First-principles data

With r2SCAN meta-GGA, we obtain for Zn3N2 in Pnma a net magnetic moment of 0.00 μB/atom.
With rev-vdW-DF2, we obtain for orthorhombic AgCl (silver monochloride) in Cmcm, #63 a net magnetic moment of 0.00 μB/atom.
Calculations on monoclinic Sc4SeS4 in C2/m, #12 with r2SCAN meta-GGA yield a net magnetic moment of 0.00 μB/atom.
With r2SCAN meta-GGA, we obtain for LiP3H2 in P6122 a net magnetic moment of 0.00 μB/atom.